Computed values

1. B₂CoFe in No. 26: r2SCAN, Reuss's bound at 300 K B_R (300 K, r2SCAN) 253.2 GPa